At the strained cells' levels (r2SCAN, without spin-orbit coupling) level, ordered Cd0.25Zn0.75Se (#31) shows a DP constant for holes of 1.9 eV.

According to strained cells' levels (r2SCAN, without spin-orbit coupling), CuInMg2S4 (#121) has a DP constant for holes of 1.3 eV.

According to strained cells' levels (r2SCAN, without spin-orbit coupling), Cd2MgO3 (#36) has a DP constant for holes of 0.9 eV.

At the strained cells' levels (r2SCAN, without spin-orbit coupling) level, InGeSe (R-3m) (temperature: 600, bands: hse06, carriers: holes, doping: 19) shows a DP constant for holes of 2.6 eV.

At the strained cells' levels (r2SCAN, without spin-orbit coupling) level, InTe (#194) (temperature: 600, bands: hse06, carriers: holes, doping: 19) shows a DP constant for holes of 2.5 eV.

At the strained cells' levels (r2SCAN, without spin-orbit coupling) level, AgLuSe2 (#19) shows a DP constant for holes of 1.5 eV.

According to strained cells' levels (r2SCAN, without spin-orbit coupling), MoSe2 (#160) has a DP constant for holes of 4.2 eV.

According to strained cells' levels (r2SCAN, without spin-orbit coupling), AsBBa3O3 (#194) has a DP constant for holes of 2.4 eV.

At the strained cells' levels (r2SCAN, without spin-orbit coupling) level, Ga2Ru (#70) (temperature: 600, bands: hse06, carriers: holes, doping: 19) shows a DP constant for holes of 3.5 eV.

According to strained cells' levels (r2SCAN, without spin-orbit coupling), Mg3HgTe4 (I-42m) (temperature: 600, bands: hse06, carriers: holes, doping: 19) has a DP constant for holes of 1.0 eV.

At the strained cells' levels (r2SCAN, without spin-orbit coupling) level, AgGaS5Zn3 (#1) shows a DP constant for holes of 2.0 eV.

At the strained cells' levels (r2SCAN, without spin-orbit coupling) level, Hg2MgSSe2 (#36) shows a DP constant for holes of 1.5 eV.